First-principles data

We ran HSE on F_S in 1T-hafnium(IV) sulfide and found that its d_min(F–Hf), q = +1 is 2.31 Å, its off-center displacement of F (charge state +1) is 0.65 Å, its d_min(F–Hf), q = 0 is 2.29 Å and its off-center displacement of F (charge state 0) is 0.66 Å.